DFT results

1. Ru at the Σ19 (116)[1-10] symmetric tilt grain boundary in bcc Mo, 1.63 solute atoms per nm²: r2SCAN (remark: this method missed its lab check) segregation energy at the most stable site, relative to the most stable site in bulk Mo (negative = bound) -1.17 eV